LiBiSn₂O₆ (lithium bismuth tin oxide) (#146), pressure: 2 GPa / DFT (PBEsol) / volume strain εV: -1.645 %
AlB₂N₃ (#155), pressure: 1 GPa / rVV10 / volume strain εV: -3.041 %
YNdO₃ (yttrium neodymium oxide) (#156), pressure: 2 GPa / DFT (PBE) / volume strain εV: -1.566 %
SnGeSi₂O₈ (#143), pressure: 2 GPa / r2SCAN meta-GGA / volume strain εV: -4.956 %
CsLiClBr (#160), pressure: 1 GPa / DFT (PBE) / volume strain εV: -5.555 %
Zr₄HfO₁₀ (zirconium hafnium oxide) (#166), pressure: 4 GPa / DFT (PBEsol) / volume strain εV: -1.494 %
SnSi₇Ge₈ (#115), pressure: 4 GPa / DFT (PBEsol) / volume strain εV: -4.546 %
chalcopyrite AgGaS₂ (#122), pressure: 4 GPa / DFT (PBEsol) / volume strain εV: -4.806 %
La₂MnAlO₆ (lanthanum manganese aluminum oxide) (#123), pressure: 8 GPa / DFT (PBE) / volume strain εV: -3.916 %
PbTiO₂S (#99), pressure: 10 GPa / DFT (PBE) / volume strain εV: -10.80 %
BaZnSe₂ (barium zinc selenide) (#156), pressure: 1.5 GPa / DFT (PBE) / volume strain εV: -5.133 %
gamma-TiCu (P4/nmm), at 3 GPa / DFT (PBE) / volume strain εV: -2.167 %